Calculated properties

alpha-cristobalite SiO2 (101) surface, single silanol coverage 4.9 /nm², reaction O-AlCl2* + NH3 → O-AlCl(NH2)* + HCl (co-reactant's ligand exchange; following O-H* + AlCl3 → O-AlCl2* + HCl; the grafted Al is bonded to one O and one OH of the surface), in-plane supercell area 1.63 nm² by r²SCAN+rVV10 (remark: not checked against measurements) => ΔE_ads before reaction (negative if bound) -0.96 eV, net reaction energy including product desorption, from separated reactants to separated products 0.74 eV